{"compound": "trigonal SnPdAg2", "space_group": "No. 156", "method": "PET-OMat-S (machine-learned potential)", "E_form [eV per atom]": -0.06}